First-principles data

Within PET-OMAD-S (machine-learned potential), blue gold (In₂Au) is found to have a bulk modulus B of 68 GPa.

V8Rh (I4/mmm) was studied in PET-OMat-S (machine-learned potential), where its bulk modulus B equals 188 GPa.

Within DFT-PBEsol, Sr₂AgLi₂NaS₄ (Cm) is found to have a bulk modulus B of 48 GPa.

Within PET-OMat-S (machine-learned potential), GaCuCa₂ (Fm3̄m) is found to have a bulk modulus B of 37 GPa.

Within SevenNet-0 (machine-learned potential), HfMoZn4 (F-43m) is found to have a bulk modulus B of 139 GPa.

Al₂WTa (Pm) was studied in DFT-PBEsol, where its bulk modulus B equals 182 GPa.

AgTeF₆ (Fm3̄m) was studied in DFT-PBEsol, where its bulk modulus B equals 46 GPa.

Li2MgSnTe4 (P2/m) was studied in PET-OMat-S (machine-learned potential), where its bulk modulus B equals 30 GPa.

Within HSE06+D3(BJ), InGa3Te4I4 (P1) is found to have a bulk modulus B of 19 GPa.

Within DFT-r2SCAN, ZrIrSb (F-43m) is found to have a bulk modulus B of 163 GPa.

Within DFT-PBEsol, In₂Zn₃Se₆ (R3) is found to have a bulk modulus B of 43 GPa.

Within MACE-MPA-0 (machine-learned potential), TaLu₂LiO₆ (P2₁/c) is found to have a bulk modulus B of 98 GPa.